Computed values

With OFR2, we obtain for AgMgSc2 (space group Fm-3m) (lattice fixed to that of MgY2Ag) a DOS within ~0.2 eV of EF of 1.079 states/eV per atom and a mean Fermi velocity ⟨vF⟩ of 3.277 10⁵ m/s.